Computed values

Hf3Ta2Ge3 [P63/mcm]
functional: DFT-r2SCAN
volume per atom: 18 A^3/atom